HfSn2STe2Se3, sheet by DFT (PBEsol) => average nearest-neighbor distance 2.691 Å, separation of the outermost nuclei along the surface normal 3.764 Å, a 3.690 Å, b 20.54 Å, average distance between Se and its 3 nearest neighbours 2.694 Å, average distance between Te and its 3 nearest neighbours 2.943 Å